Calculated properties

| compound | symmetry | case | theory | remark | energy of formation [eV] |
|---|---|---|---|---|---|
| TaRh2Ni | I4/mmm | neutral Ta vacancy, 32-atom cell, from the pure elements | SevenNet-0 (machine-learned potential) | - | 2.93 |
| La2YLuO6 | P21/c | neutral Y-on-Lu antisite, 40-atom cell, from the pure elements | r2SCAN+D3(BJ) | - | 0.11 |
| Cr₄W | I4/m, tetragonal | neutral O interstitial (Oᵢ), 25-atom supercell, W-rich conditions | HSE | doubtful: it includes the strain energy of another functional's geometry | -0.40 |
| Al₃Ti₂Hf₂ | Cmmm, orthorhombic | neutral Al-on-Hf antisite (Al_Hf), pure-element reservoirs, 28-atom supercell | mBEEF | doubtful: it includes the strain energy of another functional's geometry | 0.72 |
| Pd₃Pt₄TiSi₈ | Pm, monoclinic | neutral missing Si atom (v_Si) (site 2 of 8), pure-element reservoirs, 32-atom supercell | LDA | doubtful: it includes the strain energy of another functional's geometry | 1.74 |
| ordered Ge₀.₆Si₀.₄ | I-4m2, tetragonal | neutral missing Ge atom (v_Ge) (site 4 of 4), 30-atom supercell, Ge-rich conditions | HSE | doubtful: it includes the strain energy of another functional's geometry | 4.28 |
| Ni | R-3m, rhombohedral | neutral monovacancy (v_Ni) (site 1 of 2), pure-element reservoirs, 27-atom supercell | HSE | doubtful: it includes the strain energy of another functional's geometry | 1.02 |
| SrGe₂I₆ | - | neutral Ge-on-I antisite (Ge_I) (next to 1 Ge and 2 Sr) in a sheet, pure-element reservoirs, 27-atom supercell | GAM | doubtful: it includes the strain energy of another functional's geometry | 3.90 |
| Ni₇Sc₃P₄ | C2/m, monoclinic | neutral missing Sc atom (v_Sc) (16-fold site), pure-element reservoirs, 28-atom supercell | r²SCAN | - | 4.00 |
| HgPdLa | P31m, trigonal | neutral Hg-on-Pd antisite (Hg_Pd) (next to 6 Hg and 3 La), pure-element reservoirs, 27-atom supercell | GGA-PBEsol | - | 0.59 |
| Rh₅IrMo₂ | Amm2, orthorhombic | neutral Mo-on-Rh antisite (Mo_Rh) (site 2 of 3), pure-element reservoirs, 32-atom supercell | MACE-MPA-0 (machine-learned potential) | - | 0.18 |
| AuPt₂Sc₃ | P4/mmm, tetragonal | neutral Au-on-Pt antisite (Au_Pt), pure-element reservoirs, 24-atom supercell | GGA-PBEsol | - | 0.77 |
| GaZn₃Pd₄Ba₂ | P-4m2, tetragonal | neutral Ga-on-Zn antisite (Ga_Zn) (4-fold site), pure-element reservoirs, 30-atom supercell | PET-OMAD-S (machine-learned potential) | - | -0.27 |
| Ti₆N₅ | C2/m, monoclinic | neutral native N interstitial (Nᵢ), 33-atom supercell, N-rich conditions | r²SCAN | - | -2.79 |
| ZrTiAu6 | C2/m | neutral Zr vacancy, 32-atom cell, from the pure elements | HSE | doubtful: it includes the strain energy of another functional's geometry | 2.73 |
| Cu₅Rh₃ | R-3m, rhombohedral | neutral missing Cu atom (v_Cu) (site 3 of 3), 32-atom supercell, Rh-rich conditions | GGA-PBEsol | - | 1.50 |
| VTa4NbC6 | P-3m1 | neutral V vacancy, 48-atom cell, from the pure elements | HSE | doubtful: it includes the strain energy of another functional's geometry | 4.68 |
| Pt9CuSn2 | P4/mmm | neutral O interstitial, 24-atom cell, from the pure elements | SevenNet-0 (machine-learned potential) | - | 0.18 |
| Fe₃S₈ | R-3, rhombohedral | neutral missing S atom (v_S) (4-fold site), 33-atom supercell, S-rich conditions | r²SCAN | doubtful: it includes the strain energy of another functional's geometry | 3.17 |
| Sn₄TiSe₁₀ | P-3m1, trigonal | neutral missing Se atom (v_Se) (site 5 of 5), pure-element reservoirs, 45-atom supercell | r2SCAN+rVV10 | - | 1.51 |
| MgSe2 | R-3m | neutral Se-on-Mg antisite, 24-atom cell, Se-rich | HSE | doubtful: it includes the strain energy of another functional's geometry | 2.55 |
| HfPt3Se6Te2 | P3m1 | neutral Pt vacancy (site 3 of 3), 36-atom cell, from the pure elements | rev-vdW-DF2 | doubtful: it includes the strain energy of another functional's geometry | 2.40 |
| Sn₃Zr₅Si | P6₃/mcm, hexagonal | neutral Sn-on-Si antisite (Sn_Si), pure-element reservoirs, 36-atom supercell | r²SCAN | - | 1.30 |
| ZrSc₂S₃ | P6₃/mmc, hexagonal | neutral native Sc interstitial (Scᵢ), pure-element reservoirs, 36-atom supercell | PET-OMat-S (machine-learned potential) | - | 3.27 |
| Mg₂BaAs₂O₈ | R-3, rhombohedral | neutral Xe interstitial (Xeᵢ), pure-element reservoirs, 52-atom supercell | rev-vdW-DF2 | doubtful: it includes the strain energy of another functional's geometry | 5.60 |
| NbSi₂ | P3₁12, trigonal | neutral missing Nb atom (v_Nb), 27-atom supercell, Si-rich conditions | MACE-MPA-0 (machine-learned potential) | - | 1.85 |
| Hf3Ir2Au3 | P-62m | neutral Hf-on-Ir antisite, 24-atom cell, from the pure elements | MS1 | doubtful: it includes the strain energy of another functional's geometry | 2.96 |
| La₂H₂Cl₃I | P3m1, trigonal | neutral native Cl interstitial (Clᵢ), pure-element reservoirs, 32-atom supercell | r2SCAN+rVV10 | doubtful: it includes the strain energy of another functional's geometry | 1.30 |
| InCu | I4/m, tetragonal | neutral He interstitial (Heᵢ), 24-atom supercell, In-rich conditions | r²SCAN | - | 0.92 |
| Ga₈Ni₆Mg | R-3, rhombohedral | neutral native Ni interstitial (Niᵢ), pure-element reservoirs, 30-atom supercell | GGA-PBEsol | - | -0.32 |
| In₃AgTi₄ | I4/mmm, tetragonal | neutral missing Ag atom (v_Ag), pure-element reservoirs, 32-atom supercell | PET-OMat-S (machine-learned potential) | - | 1.55 |
| HfGe₃O₈ | C2/m, monoclinic | neutral missing O atom (v_O) (site 3 of 3), pure-element reservoirs, 36-atom supercell | r²SCAN | - | 5.05 |